Calculated properties

Within HSE06, F on O's site in bixbyite In2O3 in Ia-3 (charge +1) is found to have a d(F–In) for the 4th nearest In atom of 2.43 Å and a bond-stretching force constant k between F and its 4th closest In atom of 0.2 eV/Å².